GFN1-xTB (tight binding) predicts that B2NP (Cm) ([001] axis strained uniaxially by +2.4%) has an energy relative to the unstrained structure of 6.853 meV atom⁻¹ and a uniaxial stress (+ tensile, − compressive) of 9.512 GPa.

PET-OMat-S (machine-learned potential) predicts that a 2D sheet of Sb2SeTe2 (under an in-plane biaxial strain of +2.25%) has an energy relative to the unstrained structure of 6.820 meV atom⁻¹ and an average in-plane stress σ_2D (+ tensile, − compressive) of 1.477 N/m.

SevenNet-0 (machine-learned potential) predicts that pyrochlore yttrium hafnate (Fd-3m) ([001] axis strained uniaxially by +1%) has an energy relative to the unstrained structure of 1.038 meV atom⁻¹ and a uniaxial stress (+ tensile, − compressive) of 2.523 GPa.

DFT (PBEsol) predicts that tetragonal perovskite barium metatitanate ([001] axis strained uniaxially by -1%) has an energy relative to the unstrained structure of 0.496 meV atom⁻¹ and a uniaxial stress (+ tensile, − compressive) of -1.024 GPa.